{"compound": "perovskite SrFeO3", "system": "La substitutional on Sr, 25% La substitution", "method": "GGA-PBE", "remark": "doubtful", "ΔV_atom/V_atom [%]": 0.151}